| Formula | Symmetry | Method | Remark | Formation enthalpy [eV/atom] |
|---|---|---|---|---|
| tetragonal TiIrRhPb | I-4m2, No. 119 | HSE06 | - | -0.56 |
| NiAu2Zn | P4mm | PET-OMat-S (machine-learned potential) | - | -0.11 |
| hexagonal TaTiGe | P-62m, No. 189 | PBEsol | - | -0.54 |
| BaSr2CaPd | P4/mmm | AM05 | - | -0.22 |
| monoclinic Mg2Cd2Zn2TeSe5 | Pm, No. 6 | r2SCAN | - | -0.92 |
| trigonal K2CuIrH6 | P-3m1, No. 164 | rev-vdW-DF2 | - | -0.27 |
| rhombohedral Sr3Mn2O8 | R-3m, No. 166 | PBEsol | - | -2.37 |
| monoclinic hafnium triselenide | P21/m, No. 11 | r2SCAN+D3(BJ) | - | -1.18 |
| monoclinic ZrSeS | Cm, No. 8 | r2SCAN+D3(BJ) | - | -1.72 |
| tetragonal Nb8TeS3 | I4mm, No. 107 | rVV10 | - | -0.59 |
| hexagonal CoWP2 | P63/mmc, No. 194 | HSE06 | - | -0.48 |
| tetragonal HfZnGa2 | P4/mmm, No. 123 | PBEsol | - | -0.43 |
| orthorhombic Cd5SeTe4 | Imm2, No. 44 | PET-OMat-S (machine-learned potential) | - | -0.49 |
| rhombohedral In2CO | R-3m, No. 166 | optB86b-vdW | doubtful: it includes the strain energy of another functional's geometry | -0.10 |
| β-yttrium disilicate | - | optB88-vdW | - | -3.55 |
| tetragonal ScPdCu | I4mm, No. 107 | LDA | doubtful: it includes the strain energy of another functional's geometry | -0.57 |